Simulation summary

Tl$_{2}$W$_{2}$O$_{7}$ [P$\bar{1}$], (1$\bar{1}$0) face / DFT (r2SCAN) (remark: perhaps lowered by a distortion) / surface formation energy 0.2 J m⁻²
In$_{2}$BiSb [Cmmm], (331) face / r2SCAN+rVV10 (remark: perhaps lowered by a distortion) / surface formation energy 0.4 J m⁻²
LaCuS$_{2}$ [P3m1], (01$\bar{1}$2) face / DFT (r2SCAN) / surface formation energy 0.4 J m⁻²
SmMo$_{2}$Fe$_{10}$ [Immm], (010) face / DFT (r2SCAN) / surface formation energy 2.3 J m⁻²
ordered Hg$_{0.2}$Zn$_{0.8}$Se [I$\bar{4}$], (130) face / r2SCAN+rVV10 / surface formation energy 0.6 J m⁻²
In$_{2}$TeS$_{4}$ [I4/m], (121) face / r2SCAN+rVV10 / surface formation energy 0.5 J m⁻²
BaMn$_{2}$As$_{2}$ (barium manganese arsenide) [I4/mmm], (001) face / DFT (r2SCAN) / surface formation energy 0.6 J m⁻²
Na$_{3}$BP$_{2}$O$_{8}$ [C2/c], (021) face / DFT (r2SCAN) (remark: perhaps lowered by a distortion) / surface formation energy 0.6 J m⁻²
Fe$_{5}$BeB$_{2}$ [I4/mcm], (111) face / DFT (r2SCAN) / surface formation energy 3.0 J m⁻²
Ni6PtGa [P4/mmm], (113) surface / DFT-PBEsol / surface formation energy 2.1 J m⁻²
CrSeI [P3m1], (01$\bar{1}$3) face / r2SCAN+rVV10 (remark: may be polar) / surface formation energy 0.4 J m⁻²
LaYMn$_{2}$As$_{2}$Te$_{2}$ [Pmm2], (103) face / r2SCAN+rVV10 (remark: may be polar) / surface formation energy 1.1 J m⁻²
TeO$_{2}$F$_{2}$ [I4$_{1}$md], (103) face / DFT (r2SCAN) (remark: may be polar) / surface formation energy 0.9 J m⁻²
KSb [P2$_{1}$/c], (001) face / DFT (r2SCAN) / surface formation energy 0.2 J m⁻²
SnPO3Cl3 [C2/m], (001) surface / DFT (r2SCAN) / surface formation energy 0.0 J m⁻²
orthorhombic zinc silicon nitride [Pna2$_{1}$], (210) face / DFT (r2SCAN) / surface formation energy 2.2 J m⁻²
LiZnIn$_{3}$Bi$_{4}$ [P$\bar{4}$2m], (101) face / r2SCAN+rVV10 / surface formation energy 0.5 J m⁻²
ThMn$_{4}$C$_{4}$ [I4/m], (120) face / DFT (r2SCAN) / surface formation energy 1.7 J m⁻²
B$_{4}$C (tetraboron carbide) [Cmc2$_{1}$], (113) face / DFT (r2SCAN) (remark: may be polar) / surface formation energy 3.6 J m⁻²
MnFe2Sb3 [P63/mcm], (11-20) surface / DFT (r2SCAN) / surface formation energy 0.6 J m⁻²
Zn$_{2}$AuInO$_{4}$ [R3m], (11$\bar{2}$3) face / DFT (r2SCAN) / surface formation energy 1.2 J m⁻²
As$_{4}$Te$_{4}$ [P2$_{1}$/c], (101) face / r2SCAN+rVV10 (remark: perhaps lowered by a distortion) / surface formation energy 0.2 J m⁻²
Hf$_{3}$SiO$_{8}$ [I$\bar{4}$2m], (103) face / DFT (r2SCAN) / surface formation energy 1.6 J m⁻²
CaFe4As12 [Im-3], (100) surface / DFT (r2SCAN) / surface formation energy 0.9 J m⁻²